Simulation summary

When the gas-phase protolysis Ni(CH2CHCH2)2 + CH3CH2OH → Ni(CH2CHCH2)(CH3CH2O) + CH3CHCH2 is calculated with ωB97M-V//ωB97X-D3(BJ), the κ_Eck at 100 °C for the highest-lying TS is 1, the κ_Eck at 200 °C for the highest-lying TS is 1, the κ_Eck at 300 °C for the highest-lying TS is 1 and the κ_Eck at 400 °C for the highest-lying TS is 1.

When the gas-phase proton-transfer reaction SiBr2F2 + HF → SiBrF3 + HBr is calculated with ωB97M-V//ωB97X-D3(BJ), the κ_Eck at 100 °C for the highest-lying TS is 1.1, the κ_Eck at 200 °C for the highest-lying TS is 1, the κ_Eck at 300 °C for the highest-lying TS is 1 and the κ_Eck at 400 °C for the highest-lying TS is 1.

When the vapor-phase conversion of MoOCl3 and SiH2Cl2 into MoH(O)Cl2 and SiHCl3 by exchange of ligands is calculated with ωB97M-V//ωB97X-D3(BJ), the κ_Eck at 100 °C for the highest-lying TS is 1, the κ_Eck at 200 °C for the highest-lying TS is 1, the κ_Eck at 300 °C for the highest-lying TS is 1 and the κ_Eck at 400 °C for the highest-lying TS is 1.

We ran ωB97M-V//ωB97X-D3(BJ) on the vapor-phase conversion of SiH2I2 and AlI3 into SiHI3 and AlHI2 by exchange of ligands and found that its κ_Eck at 100 °C for the highest-lying TS is 1, its κ_Eck at 200 °C for the highest-lying TS is 1, its κ_Eck at 300 °C for the highest-lying TS is 1 and its κ_Eck at 400 °C for the highest-lying TS is 1.

We ran ωB97M-V//ωB97X-D3(BJ) on the gas-phase oxidative addition of NH3 to Mo(CH2CHCHCH2)2 to form MoH(CH2CHCHCH2)2(NH2) and found that its Eckart tunnelling factor κ for the highest singlet-path TS at 100 °C is 2.9, its Eckart tunnelling factor κ for the highest singlet-path TS at 200 °C is 1.9, its Eckart tunnelling factor κ for the highest singlet-path TS at 300 °C is 1.6 and its Eckart tunnelling factor κ for the highest singlet-path TS at 400 °C is 1.4.

We ran ωB97M-V//ωB97X-D3(BJ) on the gas-phase abstraction B(CH3)3 + CH3 → B(CH2)(CH3)2 + CH4 and found that its κ_Eck at 100 °C for the highest-lying TS is 5.3, its κ_Eck at 200 °C for the highest-lying TS is 2.7, its κ_Eck at 300 °C for the highest-lying TS is 1.9 and its κ_Eck at 400 °C for the highest-lying TS is 1.6.

When the vapor-phase conversion of RhH(CO)4 and In(CH3)3 into Rh(CH3)(CO)4 and InH(CH3)2 by exchange of ligands is calculated with ωB97M-V//ωB97X-D3(BJ), the κ_Eck at 100 °C for the highest-lying TS is 1, the κ_Eck at 200 °C for the highest-lying TS is 1, the κ_Eck at 300 °C for the highest-lying TS is 1 and the κ_Eck at 400 °C for the highest-lying TS is 1.

When the vapor-phase conversion of SiH3N(CH3)2 and SiCl(CH3)3 into SiH2ClN(CH3)2 and SiH(CH3)3 by exchange of ligands is calculated with ωB97M-V//ωB97X-D3(BJ), the κ_Eck at 100 °C for the highest-lying TS is 1, the κ_Eck at 200 °C for the highest-lying TS is 1, the κ_Eck at 300 °C for the highest-lying TS is 1 and the κ_Eck at 400 °C for the highest-lying TS is 1.